Simulation summary

| Compound | System | Functional | Remark | Shift of the vacuum level by the adsorbate (relative to the adsorbate-free surface) [eV] |
|---|---|---|---|---|
| non-crystalline Al2O3 carrying 7.2 OH per nm² of surface | intact adsorbed HfCp2Cl2, areal coverage of 0.90 per square nanometer | r²SCAN on r²SCAN+rVV10 geometries | one small patch, and a learned potential made the glass; the surface is metastable, as it has a lower form | -0.18 |
| α-cristobalite SiO2(101) with 4.9 single silanols per nm² | reacted CH2 (turned into CH3 (with H from the slab, on O)), coverage 0.61 per nm² | r²SCAN on r²SCAN+rVV10 geometries | other products may be lower | -0.14 |
| 4H-SiC(0001):OH (all top Si atoms singly terminated) | reacted Zr(NMe2)4 (turned into C8H26N4Zr (with H2 from the slab, on O)), areal coverage of 1.02 per square nanometer | r²SCAN on r²SCAN+rVV10 geometries | an idealized termination; other products may be lower | -0.76 |
| bare GaAs(110) | reacted GaMe3 (split into C2H6Ga (on As) and CH3 (on Ga)), coverage 0.74 per nm² | r²SCAN on r²SCAN+rVV10 geometries | other products may be lower | -0.41 |
| 2×1-reconstructed Si(100) slab with both atoms of every dimer singly Cl-terminated | intact adsorbed 1,3-dimethylimidazol-2-ylidene, areal coverage of 0.85 per square nanometer | r²SCAN on r²SCAN+rVV10 geometries | a bond of the surface opens | -1.55 |
| bare monoclinic HfO2(-111) | intact adsorbed HBr, coverage 0.76 per nm² | r²SCAN on r²SCAN+rVV10 geometries | at best metastable, as a reacted form is lower | -0.33 |
| bare (100)-oriented germanium surface with asymmetric dimers in a primitive (2×2) pattern | reacted B2H6 (rearranged), areal coverage of 0.78 per square nanometer | r²SCAN on r²SCAN+rVV10 geometries | other products may be lower | 0.32 |
| amorphous Si3N4 with 4.3 NH2 and 4.3 NH per nm² | intact adsorbed pyridine, coverage 0.86 per nm² | r²SCAN on r²SCAN+rVV10 geometries | one small patch, and a learned potential made the glass; the surface is metastable, as it has a lower form | -0.56 |
| non-crystalline InGaZnO4 carrying 6.9 OH per nm² of surface | intact adsorbed HCOOH, areal coverage of 0.86 per square nanometer | r²SCAN on r²SCAN+rVV10 geometries | one small patch, and a learned potential made the glass; the surface is metastable, as it has a lower form | -0.35 |
| clean AlN(10-10) slab | intact adsorbed AlCl3, areal coverage of 1.08 per square nanometer | r²SCAN on r²SCAN+rVV10 geometries | at best metastable, as a reacted form is lower | 0.51 |
| hydroxyl-covered wurtzite-type ZnO(0001) bearing 5.6 bridge-bonded OH groups per square nanometer | intact adsorbed MeOH, areal coverage of 0.92 per square nanometer | r²SCAN on r²SCAN+rVV10 geometries | the slab has an unscreened polarization field; a bond of the surface opens | 0.47 |